Computed values

HSE06, intrinsic part, bands filled at 300 K gives BaBi2O (barium bismuth oxide) (P-3m1) a spin-Hall conductivity (SHC) at the HSE06 level of 90 ħ/e S/cm and an unconventional spin Hall conductivity (HSE06, spin polarisation along the spin flow) of 223 ħ/e S/cm.